Calculated properties

Within r²SCAN+rVV10, CdIn2GeP4 [No. 82] is found to have an incompressibility of 73 GPa.
Within r²SCAN+U, Na2Ca6Mn8H3Si15BO45 [P1] is found to have a largest atomic magnetic moment of 4.23 μ_B, a magnetization of 0.00 T and an energy by which FM order is favored over the best competing order of -13 meV per magnetic atom.
CaCoGe3 [Pm-3n] was studied in r²SCAN, where its enthalpy of formation equals -0.3 eV atom⁻¹.
Within r²SCAN, Ba24AgIn16P31 [No. 1] is found to have a calculated electronic band gap Eg with SOC included of 0.89 eV.
Hf3CoCu5 [No. 189] was studied in r²SCAN+rVV10, where its net magnetization equals 0.0 μ_B/atom.
BeF2 [Cm] was studied in r²SCAN+rVV10, where its enthalpy of formation equals -3.5 eV atom⁻¹. Experiment gives BeF2 (amorphous) a formation enthalpy of -1022 kJ/mol, or -3.531 eV/atom.
Cs2H [No. 164] was studied in r²SCAN+rVV10, where its enthalpy of formation equals -0.1 eV atom⁻¹.
Mg4CdS5 [No. 87] was studied in r²SCAN, where its ρ equals 3.37 g/cm³, its E_compound − E_competing phases equals 30 meV per atom and its E_coh per atom equals 3.74 eV atom⁻¹.
Within r²SCAN, MnIr4Ga3 [No. 229] is found to have a net magnetization of 0.0 μ_B/atom.
Within r²SCAN, the LaNiGa(101) surface [No. 62] (spin-paired calculation) is found to have an E_vac − EF of 2.4 eV.
Within r²SCAN, the TiWCo2Ge2(110) surface [No. 122] is found to have a ΔE_ads of undissociated NH3 at the r²SCAN level of -1.51 eV.
Within an optimally tuned hybrid (PBE-based), Mg2SiO4 [Fd-3m] is found to have a calculated difference between the minimum direct gap and the fundamental gap with the optimally tuned hybrid functional of 0.02 eV, a tuned fraction of short-range exact exchange of 35.3 % and a spread Ω of the Wannier function used in the optimal tuning of 0.85 Å².